Computed values

the lanthanum rhodium silicide La₂Rh₃Si₅ in Ibam was studied in r2SCAN, where its La-projected mean phonon frequency equals 123 cm⁻¹, its Rh-projected mean phonon frequency equals 148 cm⁻¹ and its Si-projected mean phonon frequency equals 274 cm⁻¹.
Within r2SCAN+rVV10, tetragonal TlInSe₂ is found to have a Tl-projected mean phonon frequency of 40 cm⁻¹, an In-projected mean phonon frequency of 122 cm⁻¹ and a Se-projected mean phonon frequency of 127 cm⁻¹.
the Ba-Ag compound BaAg₅ in P6/mmm was studied in r2SCAN, where its Ba-projected mean phonon frequency equals 75 cm⁻¹ and its Ag-projected mean phonon frequency equals 94 cm⁻¹.
Within r2SCAN, the magnesium aluminum tantalum nitride Mg₂AlTaN₄ in Pmn2₁ is found to have a Mg-projected mean phonon frequency of 329 cm⁻¹, an Al-projected mean phonon frequency of 408 cm⁻¹, a Ta-projected mean phonon frequency of 188 cm⁻¹ and a N-projected mean phonon frequency of 569 cm⁻¹.
Co₃TeO₈ in R3̄m was studied in r2SCAN+U+rVV10, where its average phonon frequency ⟨ω⟩ equals 442 cm⁻¹, its first-moment Debye temperature equals 848 K, its widest phononic band gap equals 20 cm⁻¹, its zero-point vibrational energy (ZPVE) equals 82.2 meV/atom and its constant-volume specific heat capacity at 298 K equals 0.472 J/(g K).
Within r2SCAN, the ruthenium zirconium silicide Ru₂ZrSi in Fm3̄m is found to have a Ru-projected mean phonon frequency of 187 cm⁻¹, a Zr-projected mean phonon frequency of 218 cm⁻¹ and a Si-projected mean phonon frequency of 259 cm⁻¹.
the calcium molybdenum fluoride CaMoF₆ in R3̄ was studied in r2SCAN+U, where its Ca-projected mean phonon frequency equals 226 cm⁻¹, its Mo-projected mean phonon frequency equals 259 cm⁻¹ and its F-projected mean phonon frequency equals 257 cm⁻¹.
Mg3Ti2Al18 in Fd-3m was studied in r2SCAN, where its Mg-projected mean phonon frequency equals 169 cm⁻¹, its Ti-projected mean phonon frequency equals 299 cm⁻¹ and its Al-projected mean phonon frequency equals 237 cm⁻¹.
SrCa3Te4 in Cmmm was studied in r2SCAN+rVV10, where its Sr-projected mean phonon frequency equals 115 cm⁻¹, its Ca-projected mean phonon frequency equals 155 cm⁻¹ and its Te-projected mean phonon frequency equals 92 cm⁻¹.
Within r2SCAN+rVV10, ZnGeSe₂ in P3m1 is found to have a Zn-projected mean phonon frequency of 144 cm⁻¹, a Ge-projected mean phonon frequency of 120 cm⁻¹ and a Se-projected mean phonon frequency of 139 cm⁻¹.
Within r2SCAN, scheelite DyVO₄ is found to have a Dy-projected mean phonon frequency of 130 cm⁻¹, a V-projected mean phonon frequency of 408 cm⁻¹ and an O-projected mean phonon frequency of 445 cm⁻¹.
Within r2SCAN, half-Heusler ZrPdPb in F-43m is found to have a Zr-projected mean phonon frequency of 158 cm⁻¹, a Pd-projected mean phonon frequency of 147 cm⁻¹ and a Pb-projected mean phonon frequency of 101 cm⁻¹.
MnGe2Te4 in R-3m was studied in r2SCAN+rVV10, where its Mn-projected mean phonon frequency equals 169 cm⁻¹, its Ge-projected mean phonon frequency equals 126 cm⁻¹ and its Te-projected mean phonon frequency equals 96 cm⁻¹.
CsCl-type ScPt was studied in r2SCAN, where its Sc-projected mean phonon frequency equals 203 cm⁻¹ and its Pt-projected mean phonon frequency equals 54 cm⁻¹.
Within r2SCAN, Ba₂ScO₃F in I4mm is found to have a Ba-projected mean phonon frequency of 105 cm⁻¹, a Sc-projected mean phonon frequency of 303 cm⁻¹, an O-projected mean phonon frequency of 345 cm⁻¹ and a F-projected mean phonon frequency of 194 cm⁻¹.
ordered Mg₀.₇₅Cd₀.₂₅Te in P4̄3m was studied in r2SCAN+rVV10, where its Mg-projected mean phonon frequency equals 228 cm⁻¹, its Cd-projected mean phonon frequency equals 94 cm⁻¹ and its Te-projected mean phonon frequency equals 97 cm⁻¹.